PBEsol on HSE06 geometries run on rutile germanium(IV) oxide [P4₂/mnm], Pd replacing Ge (Pd_Ge), charge -1, spin 1/2, about C2h symmetry, nucleus: Ge with 6 O at 1.86 to 1.92 Å, 3.43 Å from the atom with the most spin, mean of 2 alike finished: CQ(⁷³Ge) = 11.1 MHz, Voronoi spin population of the atom = 0.002 electrons